First-principles data

Q: What does DFT-PBEsol give for monoclinic CdPb₃Sn₂S₆ (#6) (1.5 GPa) (remark: without LO-TO splitting)?
A: The top zone-centre optical mode is 251 cm-1.

Q: What does BEEF-vdW give for monoclinic Ba₂Y₂O₅ (#12) (remark: without LO-TO splitting)?
A: The top zone-centre optical mode is 490 cm-1.